Computed values

## Mg interstitial in a-Pd80Si20, relaxed from the largest voids, mean over sites
r²SCAN results
remark: not checked against measurements; a learned potential made the glass
heat of solution relative to bulk Mg: -0.93 eV

## zinc-blende AlAs, Mn in an interstitial position, with the pure elements as reservoirs
rev-vdW-DF2 with HSE06 band edges results
remark: a lower state may be missing; not checked against measurements
formation energy for E_F in the middle of the band gap: 2.05 eV
preferred defect charge q with the electron chemical potential at mid-gap: 2 e

## gas-phase dissociative ionization e⁻ + RhCp(NCMe) → RhCp + MeCN⁺ + 2 e⁻, NCMe: acetonitrile
ωB97M-V//ωB97X-D3(BJ) results
remark: not checked against measurements
thermodynamic energy threshold E_thr at 0 K: 13.18 eV

## Cp(ads) + O(ads) → cyclo[CCHCHCHCH](ads) + OH(ads) on the Pt(111) surface
rev-vdW-DF2 results
remark: this method missed its lab check
activation energy relative to the separately adsorbed reactants: 1.66 eV

## reaction WCl5(g) + 9 SiH3Cl(g) → WSi2(s) + 7 SiCl2(g) + 27/2 H2(g)
CCSD(T) with measured sublimation enthalpies and rev-vdW-DF2's formation energy of the solid results
ΔH_rxn(298 K): 4.90 eV

## Al(CH3)3Br* dissociation into Al(CH3)3* and Br* on Al-terminated Al3Ta(110) with 8.6 preadsorbed C atoms per nm², 1.4 nm² cell
harmonic transition-state theory on optB88-vdW//rev-vdW-DF2 results
remark: the same calculation in rev-vdW-DF2 missed its lab check on clean surfaces' barriers; the surface itself rearranges; the layer rearranges into a lower form than its reference; the layer has a lower arrangement that the search missed; counts from the reactant's rearranged layer; may include a further rebuilding of the surface
log10 of the forward rate coefficient in s⁻¹ at 200 °C: 7.3
log10 of the forward rate coefficient in s⁻¹ at 300 °C: 8.4
log10 of the forward rate coefficient in s⁻¹ at 400 °C: 9.2

## gaseous In(SiH3), name: (silyl)indium
binary-encounter-Bethe (BEB) theory on G0W0 levels//ωB97X-D3(BJ) results
remark: not checked against measurements
electron energy at the ionization cross section maximum: 56 eV

## w-InN, Mn in an interstitial position, with the pure elements as reservoirs
r²SCAN with HSE06 band edges results
remark: an unsure finite-size correction; a lower state may be missing; not checked against measurements
formation energy for E_F in the middle of the band gap: -0.15 eV
preferred defect charge q with the electron chemical potential at mid-gap: 2 e

## gaseous GeH3(NMe2), name: (dimethylamino)germane
G0W0@ωB97X-D3(BJ)//ωB97X-D3(BJ) results
binding energy of occupied level 7 counted down from the HOMO, degenerate levels counted once: 15.3 eV
binding energy of occupied level 8 counted down from the HOMO, degenerate levels counted once: 15.5 eV
binding energy of occupied level 9 counted down from the HOMO, degenerate levels counted once: 18.3 eV

## Br adsorbed on clean Cu(111), coverage 18.2 nm⁻², 0.66 nm² cell
r²SCAN+rVV10 results
remark: a lower structure may exist; a rebuilt layer, which a real surface needn't reach
⟨q_Bader⟩ after modification, lifted surface Cu bonded to 3 added Br: 0.56 e
final (post-modification) average length of the surviving Cu–Cu back bonds of a lifted surface Cu that has gained 3 Br from the added atoms: 2.837 Å

## gaseous Zr(CH2Ph)Cl3, name: (benzyl)trichlorozirconium
binary-encounter-Bethe (BEB) theory on G0W0 levels//ωB97X-D3(BJ) results
remark: not checked against measurements
total EI cross section (10 eV): 0.261 Å²
total EI cross section (12 eV): 1.25 Å²
total EI cross section (15 eV): 5.32 Å²
total EI cross section (20 eV): 12.6 Å²
total EI cross section (30 eV): 22.4 Å²
total EI cross section (50 eV): 30.0 Å²

## free-standing (101) slab of tetragonal (P42/nmc) ZrO2 with 6 cation layers, indexed on a 3.6 × 3.6 × 5.2 Å cell, with 2 H2O taken up on each face, doped with 2 Al for Zr and 1 O vacancy per 45 Å² cell, dopants in the outermost cation layer
r²SCAN on r²SCAN+rVV10 geometries results
remark: the same calculation in r2SCAN+rVV10 missed its lab check; includes a lasting rearrangement of the host; the doped film is only metastable with the dopants in the middle
energy change on moving Al from the slab center to the given site (negative if downhill): -0.942 eV per Al

## amorphous InGaZnO4 of low density (5.24 g/cm³), In atom (neighbours O at 2.09, 2.10, 2.15, 2.18 and 2.22 Å; nearest metal Zn at 3.21 Å; 3.49 Å from the defect) at an O vacancy with one H 4.1 Å away (charge 0; as H on metal; the missing O was bonded to 2 In and 1 Zn; the metals nearest to the vacant site are In at 1.8 Å, In at 1.9 Å, Zn at 2.2 Å, Zn at 2.5 Å and In at 3.5 Å)
LAK on r²SCAN geometries results
remark: not checked against measurements; a learned potential made the glass; the isotropic part lacks core polarization; this form is never the stable one in HSE06
Fermi contact term for ¹¹⁵In: 42.6 MHz
¹¹⁵In hyperfine coupling tensor principal component (smallest in magnitude): 41.6 MHz
¹¹⁵In hyperfine coupling tensor principal component (intermediate in magnitude): 42.3 MHz
principal ¹¹⁵In hyperfine coupling constant of greatest magnitude: 44.0 MHz

## O vacancy with added NH near the interface of SiO2 on Si(001) (model 2), 5.2 Å into the amorphous SiO2 from interface 1
HISS results
remark: one site in one model; not checked against measurements
ΔE of passivation with N2 and H2 molecular references at E_F = E_midgap(Si), negative = exothermic: -3.69 eV
passivation ΔE (exothermic negative) for reaction with NH3 giving off H2, Fermi level at gap center of silicon: -2.47 eV

## rutile GeO2 (space group P42/mnm), Al on Ge's site next to Al on Ge's site, charge -1, spin 1/2, about Cs symmetry, nucleus: O with 1 Ge at 1.97 Å and 2 Al at 1.97 to 2.01 Å, with the most spin
HSE results
smallest-magnitude principal value of the ¹⁷O hyperfine tensor: 69.0 MHz
intermediate-magnitude principal value of the ¹⁷O hyperfine tensor: 72.0 MHz
¹⁷O A-tensor eigenvalue of largest magnitude: -302 MHz
core spin-polarisation contribution to A_iso(¹⁷O): 106 MHz

## quartz (SiO2) (space group P3_221), Mg at the Si position next to F at the O position, in its lowest form at each charge
DD-r²SCAN results
remark: not checked against measurements
relaxation volume in charge state 0: 15.1 Å3